According to r²SCAN+U, K<sub>2</sub>MnU<sub>3</sub>O<sub>11</sub> [R-3c] has a U 5f electron count per atom (filled states) of 2.4, a VBM-referenced center of mass of the occupied U 5f partial DOS of -2.40 eV, an O 2p electron count per atom (filled states) of 4.6 and a VBM-referenced center of mass of the occupied O 2p partial DOS of -2.77 eV.
At the r2SCAN level, Hf3PdAl3Ge2 [P-62m] shows a Hf 5d electron count per atom (filled states) of 3.2, a band center ε_5d − E<sub>F</sub> of occupied Hf states of -2.71 eV, a Pd 4d electron count per atom (filled states) of 9.2, a band center ε_4d − E<sub>F</sub> of occupied Pd states of -4.87 eV, an Al 3p electron count per atom (filled states) of 2.2 and a band center ε_3p − E<sub>F</sub> of occupied Al states of -4.18 eV.